DFT results

compound, symmetry, case, functional, remark, ionization energy [eV], experimental value
Sc3C2F, P-3m1, "(11-20) surface, 6.6 Å film", rSCAN, -, 3.42, -
ordered Ga0.2Al0.8As, Imm2, "(100) surface plane, d_slab = 4.1 Å", PBE, -, 5.55, -
cubic CdF2, -, "(111) surface plane, d_slab = 12.5 Å", revTPSS, -, 8.20, "CdF2 (Fm-3m): ionisation energy 11.7 eV (photoemission threshold, Ar-sputtered and annealed surface, UPS)"
cubic diamond (C), -, "(110) surface plane, 8.8 Å thick hydrogen-passivated film", PBEsol, -, 3.11, -
rock-salt BaTe, Fm-3m, "(110) surface, 9.8 Å film", HSE06, -, 4.49, "BaTe (cubic, Fm-3m): ionisation energy 4.8 eV (298 K, photoelectric threshold)"
ordered Sn0.5Ge0.5O2, I41/a, "(001) surface plane, d_slab = 10.9 Å", HSE06@PBE, -, 9.24, -
O2Ti-II, -, "(100) surface plane, d_slab = 6.9 Å", HSE03, -, 8.71, O2Ti (phase not stated): ionisation energy 7.3 eV
alpha-Ga2O3, R-3c, "(0001) surface plane, d_slab = 4.5 Å", PW91, -, 6.26, -
Cl3Cr, -, isolated sheet, revPBE, -, 6.67, -
BaSe2, C2/c, "(010) surface plane, d_slab = 9.6 Å", PBE, -, 4.11, -
InN2Y, I41/amd, "(001) surface plane, d_slab = 11.6 Å", HSE06, "doubtful: the step to a band edge, which was taken from another method's bands, may not hold here", 4.24, -
GeO4Ti, Pmn21, "(100) surface plane, d_slab = 7.3 Å", PBEsol, -, 6.11, -
BiS3Sb, R3m, "isolated sheet, 3 monolayers", PBE+D3, doubtful, 5.72, -
CdSSeZn, R3m, "(11-20) surface plane, d_slab = 4.1 Å", PBEsol, -, 5.90, -
beta-N4Si3, -, "(0001) surface plane, d_slab = 7.3 Å", PBE+D3(BJ), -, 5.65, -
zinc-blende GaSb, F-43m, "(110) surface, 6.6 Å film", PBE, -, 4.61, "ionisation energy 4.76 eV (single crystal, (110) face, photoelectric threshold)"